Calculated properties

| Compound | Case | Functional | Remark | Result |
|---|---|---|---|---|
| MoCl3/MoSi2(10-11) (hexagonal phase, Si termination) | - | detailed balance with unit sticking on r2SCAN+rVV10//rev-vdW-DF2 | the same calculation in rev-vdW-DF2 missed its lab check on binding energies; the surface itself rearranges; some starts fell apart, so it may be short-lived | log10 of the desorption rate constant in s⁻¹ (200 °C) -18.6; log10 of the desorption rate constant in s⁻¹ (300 °C) -12.2; log10 of the desorption rate constant in s⁻¹ (400 °C) -7.7 |
| bare Mo(110) versus amorphous SiO2 with 4.1 F per nm² | initial uptake of Mo(CO)6 with no inhibitor, precursor at 10 Pa | transition-state theory on rev-vdW-DF2//r2SCAN+rVV10 (no better than guessing on published processes) | this method missed its lab check on sticking probabilities; first steps on ideal surfaces, not a film's selectivity; one patch of a glass that a learned potential made; the slab has a lower form; this approach missed its lab check on selectivity; uptake on Mo(110) may be too high; uptake on fluorinated SiO2 may be too low | log10 of the uptake rate on Mo(110) over that on fluorinated SiO2 (150 °C) 17.0; log10 of the uptake rate on Mo(110) over that on fluorinated SiO2 (250 °C) 14.3; log10 of the uptake rate on Mo(110) over that on fluorinated SiO2 (350 °C) 12.4 |
| single gas-phase pair of neutral O and Na atoms | lowest electronic state found, head-on collision, by centre-of-mass energy | scalar-relativistic PBE0 | not checked against measurements | distance of closest approach (at 1000 eV) 0.2924 Å; distance of closest approach (at 3000 eV) 0.164 Å |
| W(001)/o-Hf0.5Zr0.5O2/W(001) capacitor with an excess of 6.0 O/nm² | Hf atom (bonded to 6 O at 2.01 to 2.15 Å; 3.1 Å into the orthorhombic Hf0.5Zr0.5O2 from the electrode's outer plane that the polarization points away from) in a stack | LAK ΔSCF on r2SCAN geometries | atoms' shifts narrowly missed their lab check; one small model of the interface; the stack has a lower, rebuilt form; the shift's zero is unsure by a few tenths of an eV; the frozen core made Hf's shifts 21% too large in test molecules | core-level Hf 4f binding-energy shift (relative to the mean line 3 to 5.5 Å from the metal in the orthorhombic Hf0.5Zr0.5O2) -0.12 eV |
| amorphous SiO2 with a surface OH density of 4.1 nm⁻² | C atom (in C8H18N2W; bonded to N and 3 C; one of 2 alike) of the adsorbed product of the step O-H* + O-W(NtBu)2(NMe2)* → (O)2W(NtBu)2* + HNMe2 (earlier: W(NtBu)2(NMe2)2 binds at O-H and loses NMe2 as HNMe2), coverage 0.69 per nm² | r2SCAN ΔSCF on r2SCAN+rVV10 geometries | its lab check passed, but had no case like this; one small patch, and a learned potential made the glass; the surface is metastable, as it has a lower form; the product may have lower forms | core-level C 1s binding energy (from the vacuum level of the adsorbate-free surface, calibrated to one measured line) 291.04 eV |
| first transition state in the aqueous cleavage of the Si-H bond of SiH(SiH3)2-H (a cluster model of silicon) by water | 4 further explicit waters, in pure water, associative path; at this point: Si-O forms and 2 H transfers | B3LYP-D4/C-PCM | - | Si-H distance (bond to the leaving group) 1.495 Å; magnitude of the imaginary frequency 715 cm-1; Si-O distance (forming bond) 1.988 Å; angle between the forming bond and the bond to the leaving group 87 degrees |
| net ALD reaction MoF5 (g) + 5/3 SiH3CH3 (g) → Mo (s) + 5/3 SiF3CH3 (g) + 5/2 H2 (g) | - | optB88-vdW//rev-vdW-DF2 | this method missed its lab check, putting depositions too far uphill | electronic reaction energy -6.08 eV; reaction free energy with each gas at 1 bar (200 °C) -6.62 eV; reaction free energy with each gas at 1 bar (300 °C) -6.72 eV; reaction free energy with each gas at 1 bar (400 °C) -6.83 eV |
| gas-phase reaction BMe(OH)2 → B(OH)2 + Me | - | PBE0-D3(BJ) | not checked against measurements | bond dissociation enthalpy at 298 K 428.9 kJ/mol; reaction entropy at 298 K and 1 bar 150 J/(mol K) |